amorphous In-Ga-Zn oxide (In:Ga:Zn = 3:1:1), O atom (bonded to 3 In and 1 Ga; 2.54 Å from the defect) at an O vacancy holding one H (charge +1; as H on metal; the missing O was bonded to 3 In and 1 Ga; nearest metals Ga at 2.0 Å, In at 2.3 Å, In at 2.4 Å, In at 2.5 Å and In at 2.9 Å) | HSE06 on r²SCAN geometries (remark: such values missed their lab check; a learned potential made the glass) | ¹⁷O QCC (C_Q) -1.88 MHz
amorphous Ga2O3, O atom (bonded to 3 Ga; 3.68 Å from the defect) at interstitial H (charge -1; as a hydroxyl; nearest metals Ga at 2.4 Å, Ga at 2.4 Å, Ga at 2.8 Å, Ga at 3.2 Å and Ga at 3.4 Å) | HSE06 on r²SCAN geometries (remark: such values missed their lab check; a learned potential made the glass; metals trap two of the electrons, and in HSE06 such forms are almost never as stable as charge +1; includes a lasting rearrangement of the glass) | ¹⁷O QCC (C_Q) -3.41 MHz
amorphous In-Ga-Zn-O (In:Ga:Zn = 2:1:2), O atom (bonded to 1 Ga and 3 Zn; 2.91 Å from the defect) at interstitial H (charge -1; as a hydroxyl; nearest metals Zn at 2.3 Å, Ga at 2.5 Å, Ga at 2.5 Å, Zn at 2.6 Å and Zn at 2.8 Å) | LAK on r²SCAN geometries (remark: such values missed their lab check; a learned potential made the glass; metals trap two of the electrons, and in HSE06 such forms are almost never as stable as charge +1) | ¹⁷O QCC (C_Q) -2.43 MHz
amorphous InGaZnO4 (cooled at 270 K/ps), O atom (bonded to 1 In, 2 Ga and 1 Zn; 2.68 Å from the defect) at an O vacancy holding one H (charge +1; as H on metal; the missing O was bonded to 2 In and 2 Zn; nearest metals Zn at 1.7 Å, Zn at 2.0 Å, In at 2.1 Å, In at 3.0 Å and In at 3.5 Å) | r2SCAN (remark: such values missed their lab check; a learned potential made the glass) | ¹⁷O QCC (C_Q) 3.85 MHz | quadrupolar asymmetry 0.25
a-GaZnO (Ga:Zn = 1:2), O atom (bonded to 1 Ga and 2 Zn at 1.88 to 1.99 Å), quenched, defect-free, sample ID 2 | HSE06 on r²SCAN geometries (remark: such values missed their lab check; a learned potential made the glass) | ¹⁷O QCC (C_Q) 5.16 MHz
amorphous In-Ga-Zn-O (In:Ga:Zn = 4:2:3), O atom (bonded to 2 In, 1 Ga and 1 Zn; 3.35 Å from the defect) at interstitial H (charge -1; as H on metal; nearest metals Zn at 1.7 Å, Zn at 1.8 Å, In at 2.4 Å, In at 3.2 Å and Ga at 3.2 Å) | HSE06 on r²SCAN geometries (remark: such values missed their lab check; a learned potential made the glass; usually not the lowest form at this charge; includes a lasting rearrangement of the glass) | ¹⁷O QCC (C_Q) -3.86 MHz
amorphous In-Ga-Zn-O (In:Ga:Zn = 2:2:1), O atom (bonded to 1 In, 1 Ga and 2 Zn at 1.88 to 2.16 Å), quenched, defect-free, sample ID 2 | HSE06 on r²SCAN geometries (remark: such values missed their lab check; a learned potential made the glass) | ¹⁷O QCC (C_Q) 2.14 MHz
a-InGaO (In:Ga = 1:1), O atom (neighbours Ga at 1.81 Å (which has 4 O), Ga at 1.86 Å (4 O), In at 2.15 Å (6 O); 3.2 Å from the defect) at an O vacancy holding one H (charge +1; as H on metal; the missing O was bonded to 1 In and 2 Ga; nearest metals Ga at 1.7 Å, In at 2.2 Å, Ga at 2.8 Å, In at 3.4 Å and Ga at 3.6 Å) | LAK on r²SCAN geometries (remark: such values missed their lab check; a learned potential made the glass; includes a lasting rearrangement of the glass) | ¹⁷O QCC (C_Q) 4.07 MHz | quadrupolar asymmetry 0.41